At the DFT (PBEsol) level, the (11-20) surface of BaPtBi [P63/mmc] (4.7 Å film) shows an electron work function of 3.56 eV. At the vdW-DF-cx level, the (100) CuAl2-type AgIn$_{2}$ surface (film thickness 13.6 Å) shows an electron work function of 3.89 eV. According to hybrid DFT (HSE06), a thin film exposing the (100) face of HfTi$_{2}$O (roughly 9 angstroms thick, using the ordered phase's crystallographic axes, outermost titanium atoms replaced by molybdenum) has an electron work function of 3.92 eV. At the DFT (PBEsol) level, the (010) surface of ZrTiSi4 [P-1] (5.0 Å film) shows an electron work function of 4.22 eV. At the hybrid DFT (HSE06) level, the (100) Cu$_{2}$MnSiS$_{4}$ surface [#121] (film thickness 7.9 Å) (remark: doubtful) shows an electron work function of 6.53 eV. At the DFT-LDA level, the (001) surface of ScPdIn2 [Cmcm] (10.9 Å film) (remark: doubtful: the differences between the cells may be largely numerical noise or rounding) shows an electron work function of 4.03 eV. At the hybrid DFT (HSE06) level, a thin film exposing the (010) face of Ru$_{2}$CuAl$_{3}$ (≈12-Å-thick layer, film plane {110} in the underlying cubic frame, outermost Ru exchanged for W) shows an electron work function of 4.72 eV. According to DFT (PBEsol), the (101) Sr$_{2}$YCu$_{3}$O$_{6}$ surface [#123] (film thickness 3.6 Å) has an electron work function of 4.42 eV. According to HISS, the (100) surface of Y3Sc7 [C2/m] (8.3 Å film) has an electron work function of 3.11 eV. According to hybrid DFT (HSE06), the (100) YMnFeGe$_{2}$ surface [#119] (film thickness 3.9 Å) has an electron work function of 4.20 eV. At the r²SCAN+rVV10 level, the (001) NiPS surface [#14] (film thickness 10.9 Å) shows an electron work function of 5.19 eV. At the SCAN+rVV10 level, the (101) Ag$_{4}$Cu$_{3}$ surface [#139] (film thickness 8.4 Å) shows an electron work function of 4.36 eV. At the DFT (r2SCAN) level, a thin film exposing the (100) face of Ti$_{2}$Pt (thickness: approx. 8 Å) shows an electron work function of 3.70 eV. At the DFT (r2SCAN) level, the (010) surface plane of copper germanium telluride (Cu$_{2}$GeTe$_{3}$) [#44] (film thickness 6.3 Å) shows an electron work function of 4.84 eV. According to DFT (PBEsol), a thin film exposing the (10-11) face of aluminum diboride (AlB$_{2}$) (thickness: approx. 10 Å) has an electron work function of 4.36 eV. According to MS1, the (100) surface of Hf4TiN5 [I4/m] (14.1 Å film) has an electron work function of 2.25 eV. At the hybrid DFT (HSE06) level, the (100) SrRhGe$_{3}$ surface [#107] (film thickness 6.6 Å) shows an electron work function of 3.74 eV. At the r²SCAN+SOC level, the (001) surface plane of molybdenum disilicide (MoSi$_{2}$) [#62] (film thickness 8.4 Å) shows an electron work function of 3.73 eV. When MoSi2 (I4/mmm) is measured, the work function is 4.73 eV. According to DFT (r2SCAN), the (11-20) surface of VMo2CrN4 [P3m1] (5.5 Å film) has an electron work function of 4.08 eV. According to HISS, the (001) LaPd$_{4}$Sn$_{6}$ surface [#121] (film thickness 15.0 Å) has an electron work function of 4.47 eV. According to hybrid DFT (HSE06), the (110) Rh$_{5}$Cu surface [#123] (film thickness 7.6 Å) has an electron work function of 5.13 eV. According to vdW-DF-cx, the (10-11) Sc$_{4}$IrCo$_{2}$ surface [#166] (film thickness 11.2 Å) has an electron work function of 2.38 eV. At the MS0 level, the (001) surface of Rh4Ni [Immm] (13.2 Å film) shows an electron work function of 4.76 eV. According to DFT (r2SCAN), the (10-10) Hf$_{3}$IrAu$_{2}$Al$_{3}$ surface [#189] (film thickness 11.6 Å) has an electron work function of 3.68 eV.